Computed values

## monoclinic HZO(001) [ferroelectric hafnia (100)] covered by tantalum(100)
r²SCAN+rVV10 results
remark: this method failed a lab check: work of separation
ideal work of separation: 2.50 J/m2

## iron(100) covered by hafnium nitride (100)
r²SCAN+rVV10 results
ideal work of separation: 2.24 J/m2
smallest cross-interface atomic separation: 2.14 Å
ΔΦ (HfN relative to Fe): -1.67 eV